Simulation summary

amorphous Ga-Zn mixed oxide with a molar Ga-to-Zn ratio of 1:1, Zn atom (bonded to 3 O and 1 H; to 3 O without the defect; 1.70 Å from the defect) at an O vacancy with one H 2.8 Å away (charge -1; as H on metal; the missing O was bonded to 2 Ga and 1 Zn; the metals nearest to the vacant site are Ga at 1.5 Å, Zn at 1.9 Å, Ga at 2.1 Å, Zn at 3.3 Å and Ga at 3.4 Å) | HSE06 on r2SCAN geometries (remark: such values missed their lab check; a learned potential made the glass; metals trap two of the electrons) | ⁶⁷Zn NMR quadrupolar coupling parameter C_Q: -20.0 MHz
amorphous Ga-Zn oxide (Ga:Zn = 1:5), Zn atom (bonded to 4 O; 3.89 Å from the defect) at an O vacancy (charge +2; the missing O was bonded to 1 Ga and 3 Zn; nearest metals Zn at 1.8 Å, Zn at 2.1 Å, Zn at 2.3 Å, Ga at 2.5 Å and Zn at 3.2 Å) | r2SCAN (remark: such values missed their lab check; a learned potential made the glass) | ⁶⁷Zn NMR quadrupolar coupling parameter C_Q: -25.1 MHz | electric field gradient asymmetry parameter: 0.56
amorphous In-Zn mixed oxide with a molar In-to-Zn ratio of 1:3, Zn atom (bonded to 4 O at 1.85 to 2.19 Å), defect-free, quenched sample 6 | r2SCAN with semicore states (remark: such values missed their lab check; a learned potential made the glass; the sign means little, as η is near 1) | ⁶⁷Zn NMR quadrupolar coupling parameter C_Q: -29.2 MHz
amorphous Ga-Zn oxide (Ga:Zn = 2:1), Zn atom (bonded to 4 O; to 5 O without the defect; 2.33 Å from the defect) at an O vacancy (charge 0; the missing O was bonded to 2 Ga and 2 Zn; nearest metals Zn at 2.1 Å, Ga at 2.2 Å, Ga at 2.2 Å, Zn at 2.3 Å and Ga at 3.5 Å) | HSE06 on r2SCAN geometries (remark: such values missed their lab check; a learned potential made the glass) | ⁶⁷Zn NMR quadrupolar coupling parameter C_Q: -25.3 MHz
amorphous In-Zn mixed oxide with a molar In-to-Zn ratio of 2:1, Zn atom (bonded to 4 O at 2.00 to 2.02 Å), defect-free, quenched sample 8 | LAK on r2SCAN geometries (remark: such values missed their lab check; a learned potential made the glass) | ⁶⁷Zn NMR quadrupolar coupling parameter C_Q: 11.4 MHz
amorphous In-Zn oxide (In:Zn = 1:2), Zn atom (with a share of the trapped electrons; neighbours O at 1.90, 1.94 and 1.99 Å; nearest metal In at 2.54 Å; 2.31 Å from the defect) at interstitial H (charge -1; as a hydroxyl; nearest metals Zn at 2.3 Å, Zn at 2.5 Å, In at 2.6 Å, In at 2.6 Å and In at 2.8 Å) | HSE06 on r2SCAN geometries (remark: such values missed their lab check; a learned potential made the glass; it may ionize in a larger cell; metals trap two of the electrons, and in HSE06 such forms are almost never as stable as charge +1; includes a lasting rearrangement of the glass) | ⁶⁷Zn NMR quadrupolar coupling parameter C_Q: -13.1 MHz | electric field gradient asymmetry parameter: 0.55
amorphous In-Ga-Zn oxide (In:Ga:Zn = 1:2:1), Zn atom (with a share of the trapped electrons; neighbours O at 1.97, 2.05 and 2.08 Å; nearest metal Ga at 2.48 Å; 2.02 Å from the defect) at an O vacancy (charge 0; the missing O was bonded to 2 Ga and 2 Zn; nearest metals Ga at 1.3 Å, Zn at 1.8 Å, Zn at 2.0 Å, Ga at 2.4 Å and Ga at 3.2 Å) | LAK on r2SCAN geometries (remark: such values missed their lab check; a learned potential made the glass; includes a lasting rearrangement of the glass) | ⁶⁷Zn NMR quadrupolar coupling parameter C_Q: -17.1 MHz | electric field gradient asymmetry parameter: 0.81
amorphous In-Ga-Zn oxide (In:Ga:Zn = 1:3:2), Zn atom (bonded to 4 O; 3.84 Å from the defect) at interstitial H (charge +1; as a hydroxyl; nearest metals Ga at 2.4 Å, Zn at 2.6 Å, In at 3.0 Å, Ga at 3.1 Å and Zn at 3.3 Å) | LAK on r2SCAN geometries (remark: such values missed their lab check; a learned potential made the glass) | ⁶⁷Zn NMR quadrupolar coupling parameter C_Q: 19.8 MHz
non-crystalline In–Ga–Zn oxide with [In]:[Ga]:[Zn] = 2:1:3, Zn atom (bonded to 4 O; 3.74 Å from the defect) at interstitial H (charge +1; as a hydroxyl; nearest metals Zn at 2.2 Å, Zn at 2.4 Å, Zn at 2.4 Å, Zn at 2.5 Å and Zn at 3.2 Å) | LAK on r2SCAN geometries (remark: such values missed their lab check; a learned potential made the glass; includes a lasting rearrangement of the glass) | ⁶⁷Zn NMR quadrupolar coupling parameter C_Q: 17.2 MHz
non-crystalline In–Ga–Zn oxide with [In]:[Ga]:[Zn] = 3:2:1, Zn atom (bonded to 5 O at 1.91 to 2.22 Å), defect-free, quenched sample 7 | LAK on r2SCAN geometries (remark: such values missed their lab check; a learned potential made the glass) | ⁶⁷Zn NMR quadrupolar coupling parameter C_Q: 21.9 MHz
amorphous Ga-Zn oxide (Ga:Zn = 1:2), Zn atom (bonded to 5 O; 3.61 Å from the defect) at an O vacancy holding one H (charge +1; as H on metal; the missing O was bonded to 1 Ga and 2 Zn; nearest metals Ga at 1.7 Å, Zn at 1.9 Å, Zn at 3.3 Å, Zn at 3.3 Å and Ga at 3.3 Å) | LAK on r2SCAN geometries (remark: such values missed their lab check; a learned potential made the glass) | ⁶⁷Zn NMR quadrupolar coupling parameter C_Q: 10.8 MHz
non-crystalline In–Ga–Zn oxide with [In]:[Ga]:[Zn] = 1:3:6, Zn atom (bonded to 4 O; 3.35 Å from the defect) at an O vacancy with one H 2.5 Å away (charge -1; as H on metal; the missing O was bonded to 1 Ga and 2 Zn; the metals nearest to the vacant site are Zn at 1.3 Å, Ga at 1.7 Å, Ga at 2.8 Å, Zn at 2.9 Å and Zn at 3.4 Å) | LAK on r2SCAN geometries (remark: such values missed their lab check; a learned potential made the glass; metals trap two of the electrons, and in HSE06 such forms are almost never as stable as charge +1) | ⁶⁷Zn NMR quadrupolar coupling parameter C_Q: 21.8 MHz